The reaction B(CH3)3(g) → B(CH3)2* + CH3* (dissociative adsorption; the two halves go to the two atoms of one dimer) at whichever two nearby dimer atoms give the lowest path (bare Si and bare Si) on Si (001) 2x1 (clean surface) (A_cell = 2.36 nm²) was studied in HSE06-D3(BJ)//r2SCAN+rVV10 (remark: not checked against measurements), where its adsorption energy before reaction (negative if bound) equals -0.69 eV and its reaction energy (from the separated reactants to the product) equals -2.20 eV.
Within rev-vdW-DF2//r2SCAN+rVV10, the ligand transfer F* + AlCl3 → Cl* + AlFCl2, which hands Cl to a top Zn atom (originally bonded to 5 F) on ZnF2(110) (1.65 nm² cell) (remark: not checked against measurements) is found to have an adsorption energy before reaction (negative if bound) of -2.40 eV and a reaction energy (from the separated reactants to the separated products) of -0.53 eV.
Within rev-vdW-DF2//r2SCAN+rVV10, the reaction PH3(g) → PH2* + H* (dissociative adsorption; PH2 goes to the Ga atom and H to the As atom) at two bonded surface atoms (bare Ga and bare As) on clean GaAs(111)A-2×2 (1.66 nm² cell) (remark: not checked against measurements) is found to have an adsorption energy before reaction (negative if bound) of -0.42 eV and a reaction energy (from the separated reactants to the product) of -0.11 eV.
Within r2SCAN+rVV10, the reaction PH2C(CH3)3(g) → PH2* + C(CH3)3* (dissociative adsorption; the two halves go to the two atoms of one dimer) at whichever two nearby dimer atoms give the lowest path (bare Ge and bare Ge) on 2×1 reconstruction of the clean Ge(001) surface (in-plane supercell area 2.56 nm²) (remark: not checked against measurements) is found to have an adsorption energy before reaction (negative if bound) of -1.56 eV and a reaction energy (from the separated reactants to the product) of -2.05 eV.
The reaction O-Ta(NtBu)(NMe2)2* + NH3 → O-Ta(NtBu)(NH2)(NMe2)* + HNMe2 (co-reactant's ligand exchange; following O-H* + Ta(NtBu)(NMe2)3 → O-Ta(NtBu)(NMe2)2* + HNMe2; the grafted Ta is bonded to one O of the surface) on α-cristobalite SiO2(101) with a single-silanol surface concentration of 4.9 × 10¹⁴ cm⁻² (A_cell = 1.63 nm²) was studied in RPBE//r2SCAN+rVV10 (remark: not checked against measurements), where its adsorption energy before reaction (negative if bound) equals 0.04 eV, its reaction energy (from the separated reactants to the separated products) equals -0.14 eV, its reaction energy (from the separated reactants to the separated products, at the best site found) equals -0.14 eV, its reaction energy (from the separated reactants to the adsorbed products, before desorption) equals 0.43 eV and its desorption energy of the gaseous product equals -0.57 eV.
The etch step NF3(g) → 2 F (each on 1 Sn) + NF (on 1 O) (NF3 breaking its N-F bond) on bare rutile SnO2(110) (1.29 nm² cell) was studied in HSE06-D3(BJ)//r2SCAN+rVV10 (remark: not checked against measurements; sensitive to the slab's thickness), where its adsorption energy before reaction (negative if bound) equals -0.28 eV and its reaction energy (from the separated reactants to the product) equals -3.50 eV.
The reaction H2 → H* + H* (dissociative adsorption) on InAs(110) surface, no adsorbates or surface termination groups (in-plane supercell area 1.57 nm²) was studied in RPBE//r2SCAN+rVV10 (remark: not checked against measurements), where its adsorption energy before reaction (negative if bound) equals 0.05 eV, its reaction energy (from the separated reactants to the product) equals 0.76 eV and its reaction energy (from the separated reactants to the product, at the best site found) equals 0.36 eV.
Within HSE06-D3(BJ)//r2SCAN+rVV10, the reaction H2O(g) → OH* + H* (dissociative adsorption) at the two atoms of one dimer (bare Si and bare Si) on otherwise H-covered 2×1 surface of 3C-SiC(001) (in-plane supercell area 1.52 nm²) (remark: not checked against measurements) is found to have an adsorption energy before reaction (negative if bound) of -1.30 eV and a reaction energy (from the separated reactants to the product) of -3.98 eV.
Within rev-vdW-DF2//r2SCAN+rVV10, the reaction N-SiI3* + NH3 → N-SiI2(NH2)* + HI (co-reactant's ligand exchange; following N-H* + SiI4 → N-SiI3* + HI; the grafted Si is bonded to one NH of the surface) on β-Si3N4(0001) terminated with 6.0 NH2 and 6.0 NH groups per nm² (A_cell = 1.50 nm²) (remark: not checked against measurements) is found to have an adsorption energy before reaction (negative if bound) of -0.44 eV, a reaction energy (from the separated reactants to the separated products) of 0.19 eV, a reaction energy (from the separated reactants to the separated products, at the best site found) of 0.11 eV, a reaction energy (from the separated reactants to the adsorbed products, before desorption) of -0.14 eV and a desorption energy of the gaseous product of 0.34 eV.
The reaction O-H* + Si3H8 → O-SiH2(SiH3)* + SiH4 (first ligand exchange) on hydroxylated monoclinic HfO2(-111) surface bearing 2.3 terminal OH and 2.3 bridging OH per nm² (A_cell = 1.31 nm²) was studied in rev-vdW-DF2//r2SCAN+rVV10 (remark: not checked against measurements), where its adsorption energy before reaction (negative if bound) equals -0.76 eV, its reaction energy (from the separated reactants to the separated products) equals -1.23 eV, its reaction energy (from the separated reactants to the adsorbed products, before desorption) equals -1.63 eV and its desorption energy of the gaseous product equals 0.41 eV.
Within ωB97M-V//r2SCAN+rVV10, the reaction Si2Cl6 → SiCl3* + SiCl3* (dissociative adsorption; SiCl3 = trichlorosilyl) on MgO(100) surface, no adsorbates or surface termination groups (in-plane supercell area 1.41 nm²) (remark: not checked against measurements; that state lies past the path's highest saddle) is found to have an adsorption energy before reaction (negative if bound) of -1.89 eV.
Within r2SCAN+rVV10, the ligand transfer F* + AlCl(CH3)2 → CH3* + AlFCl(CH3), which hands CH3 to a top Al atom (originally bonded to 2 O and 2 F; already with 1 CH3 in place of as many F) on fluorinated (0001)-oriented alpha-phase Al2O3, fluorine areal density 10.2×10¹⁴ cm⁻² (1.37 nm² slab cell) (remark: not checked against measurements; the starting surface has a lower form) is found to have an adsorption energy before reaction (negative if bound) of -1.69 eV and a reaction energy (from the separated reactants to the adsorbed products, before desorption) of -0.45 eV.
Within rev-vdW-DF2//r2SCAN+rVV10, the reaction GaMe3 → GaMe2* + Me* (dissociative adsorption) on TiN(100) surface, no adsorbates or surface termination groups (in-plane supercell area 1.16 nm²) (remark: not checked against measurements; its electronic state is in doubt) is found to have an adsorption energy before reaction (negative if bound) of -1.21 eV and a reaction energy (from the separated reactants to the product) of -0.51 eV.
The etch step (*Ge)2(*GeCl)SiCl + Cl2(g) → (*Ge)2SiCl2 + *GeCl2 (Cl2 breaking the Si-Ge dimer bond) on Si0.5Ge0.5(100)-(2×1), with one Cl on each dimer atom (at the Si that starts bonded to Cl at 2.04, Ge at 2.38, Ge at 2.39 and Ge at 2.46 Å, whose 2.46 Å bond breaks, 1.22 nm² cell) was studied in r2SCAN+rVV10 (remark: not checked against measurements; one random arrangement of the alloy), where its adsorption energy before reaction (negative if bound) equals -0.21 eV and its reaction energy (from the separated reactants to the product) equals -1.70 eV.
Within HSE06-D3(BJ)//r2SCAN+rVV10, the reaction O-H* + Ta(NMe2)5 → O-Ta(NMe2)4* + HNMe2 (first ligand exchange) on amorphous InGaZnO4 with 6.9 OH/nm² (in-plane supercell area 1.16 nm²) (remark: not checked against measurements; one patch of a glass that a learned potential made) is found to have an adsorption energy before reaction (negative if bound) of -1.73 eV.